Within r²SCAN+rVV10, (La, Li) co-doped SrZrO$_3$ perovskite (1 La and 1 Li on Sr sites per 8 f.u.) (Pm-symmetry configuration, lowest in energy of those found, stress σ = 0) (remark: not checked against measurements) is found to have a La effective coordination number of 7.3, a maximum displacement d$_{max}$ of La from its ideal site of 0.28 angstrom, an average distance from Li to its bonded neighbors of 2.152 angstrom, a shortest Li bond length of 2.084 angstrom, a Li effective coordination number of 3.7 and a maximum displacement d$_{max}$ of Li from its ideal site of 0.83 angstrom.